Computed values

reaction Ru(C2H5)Cp(CO)2* → Ru(cyclo[CCHCHCHCH])(C2H5)(CO)2* + H* on Ru(0001) precovered with 10.1 H per nm², 1.59 nm² cell
functional: rev-vdW-DF2
remark: the search may have missed a lower arrangement of the layer
stretched C-H bond length in the TS geometry (bond breaking): 1.47 Å
magnitude of the imaginary vibrational wavenumber at the saddle point, slab kept rigid: 845 cm⁻¹
Q$_{ads}$^TS (Bader, net): -0.95 e
zero-point energy contribution to the forward activation barrier: -0.16 eV

Rh(CH$_2$CHCH$_2$)* → Rh(CH$_2$CHCH)* + H* on Rh(211)
functional: rev-vdW-DF2
stretched C-H bond length in the TS geometry (bond breaking): 1.65 Å
magnitude of the imaginary vibrational wavenumber at the saddle point, slab kept rigid: 786 cm⁻¹
Q$_{ads}$^TS (Bader, net): -0.09 e
zero-point energy contribution to the forward activation barrier: -0.13 eV